crystal  space group  case  theory  remark  specific surface energy [J/m2]
rhombohedral Ca3UO6 (calcium uranium oxide)  R-3  (01-12)-oriented surface  r2SCAN+rVV10  -  1.16
orthorhombic intermetallic SrPd2Sn4  Cmcm  (310)-oriented surface  r2SCAN+rVV10  -  1.00
AlTi2O5  Cmc21  (011) surface  DFT-r2SCAN  -  0.97
EuGe2-type SrGe2  -  (02-21)-oriented surface  r2SCAN+rVV10  -  0.84
hexagonal intermetallic CaAg3Ga2  P6/mmm  (10-10)-oriented surface  DFT-r2SCAN  -  0.91
rhombohedral TlYS2 (thallium yttrium sulfide)  R-3m  (0001)-oriented surface  r2SCAN+rVV10  may be polar  0.94
tetragonal PrMn2Si2 (praseodymium manganese silicide)  I4/mmm  (001)-oriented surface  DFT-r2SCAN  -  1.56
orthorhombic AgInSeS  I212121  (101)-oriented surface  DFT-r2SCAN  -  0.38